Calculated properties

With HSE06, we obtain for the (100) surface of CrB-type VB [Cmcm] (4.5 Å film) (remark: doubtful: it includes the strain energy of another functional's geometry) a surface energy of 4.77 J/m2.
With HSE06, we obtain for neutral v_{Zn} in V2Co2Zn [P4/mbm] (30 atoms per supercell, pure elements as reference) (remark: doubtful: it includes the strain energy of another functional's geometry) a formation energy of 2.32 eV.
With r²SCAN, we obtain for neutral As_{Pd} (11-fold site) in ZrPd5As [P4/mmm] (28 atoms per supercell, pure elements as reference) a formation energy of 1.82 eV.
With GGA-PBEsol, we obtain for a film with its surfaces parallel to the (0001) planes of Ta5Mo2 (approx. thickness: 13 Å, orientation: {111} (parent cubic basis), substitution: Nb for outermost Ta) a calculated band gap of 0.00 eV.